At the DFT-PBE level, the (010) surface of FeNiB2 (space group P21/m) (9.0 Å film) (remark: doubtful: it includes the strain energy of another functional's geometry) shows a surface formation energy of 3.07 J m-2.
At the DFT-PBE level, the (100) surface of LiCu3 (space group I4/mmm) (9.1 Å film) shows a surface formation energy of 1.09 J m-2.
In the lab, Au (Fm-3m) shows a mean surface energy of 1.41 J/m² (at melting point, in vacuum, zero creep). At the DFT-PBEsol level, face-centered cubic Au(111) surface (d_slab = 11.8 Å) shows a surface formation energy of 1.00 J m-2.
According to DFT-PBEsol, the (100) surface of Hf3Si2 (space group P4/mbm) (7.0 Å film) has a surface formation energy of 2.59 J m-2.
According to DFT-r2SCAN, monoclinic Ti3CN2(100) surface (space group No. 12) (d_slab = 9.0 Å) has a surface formation energy of 3.52 J m-2.
According to vdW-DF-cx, monoclinic Ni3Al4(001) surface (space group No. 12) (d_slab = 4.5 Å) (remark: doubtful: it includes the strain energy of another functional's geometry) has a surface formation energy of 1.87 J m-2.
According to DFT-PBE, the (11-20) surface of CuPt-ordered Ga2PAs (space group R3m) (6.0 Å film) has a surface formation energy of 0.71 J m-2.
At the optB88-vdW level, L12 Ni3Al(111) surface (d_slab = 6.1 Å) (remark: doubtful: it includes the strain energy of another functional's geometry) shows a surface formation energy of 2.23 J m-2.
At the PET-MAD-S 1.6 (machine-learned potential) level, beta-Zn2V2O7(110) surface (d_slab = 15.1 Å) shows a surface formation energy of 0.49 J m-2.
According to DFT-PBE, wurtzite InN(10-10) surface (d_slab = 6.1 Å) (remark: doubtful: it includes the strain energy of another functional's geometry) has a surface formation energy of 1.21 J m-2.
At the DFT-PBE level, Cu3Au-type PdCu3(111) surface (d_slab = 4.3 Å) shows a surface formation energy of 1.37 J m-2.
According to SevenNet-l3i5 (machine-learned potential), monoclinic CaZrCo4Si4(010) surface (space group No. 12) (d_slab = 5.7 Å) has a surface formation energy of 1.80 J m-2.
At the DFT-PBEsol level, tetragonal ThPt2Si2(100) surface (space group No. 129) (d_slab = 8.5 Å) shows a surface formation energy of 1.66 J m-2.
At the DFT-PBEsol level, monoclinic PtNi2(010) surface (space group No. 11) (d_slab = 6.7 Å) shows a surface formation energy of 2.81 J m-2.
According to DFT-PBE, hexagonal CoCu(11-20) surface (space group No. 187) (d_slab = 7.4 Å) (remark: doubtful: it includes the strain energy of another functional's geometry) has a surface formation energy of 2.42 J m-2.
According to DFT-PBE, rhombohedral Zn2SSe(11-20) surface (space group No. 160) (d_slab = 7.8 Å) (remark: doubtful: it includes the strain energy of another functional's geometry) has a surface formation energy of 0.32 J m-2.
According to DFT-PBEsol, the (11-20) surface of HfTiN2 (space group P-6m2) (9.1 Å film) has a surface formation energy of 2.92 J m-2.
At the EAM (force field) level, orthorhombic NiCu2(100) surface (space group No. 71) (d_slab = 5.0 Å) shows a surface formation energy of 1.81 J m-2.
According to DFT-PBE, L10 NiPt(101) surface (d_slab = 4.3 Å) has a surface formation energy of 1.70 J m-2.
At the revPBE level, rhombohedral AgInTe2(11-20) surface (space group No. 160) (d_slab = 8.8 Å) (remark: doubtful: it includes the strain energy of another functional's geometry) shows a surface formation energy of -0.01 J m-2.
According to DFT-PBE, C49 TiSi2(100) surface (space group No. 63) (d_slab = 7.1 Å) has a surface formation energy of 1.96 J m-2.
At the DFT-PBEsol level, trigonal Mg3STe2(11-20) surface (space group No. 156) (d_slab = 10.9 Å) shows a surface formation energy of 0.33 J m-2.
According to PET-OMat-S (machine-learned potential), the (11-20) surface of In2Al3As4Sb (space group R3m) (8.5 Å film) has a surface formation energy of 0.50 J m-2.
According to MACE-MPA-0+D3(BJ) (machine-learned potential), the (100) surface of ZrTiO4 (space group Pmn21) (3.9 Å film) has a surface formation energy of 0.55 J m-2.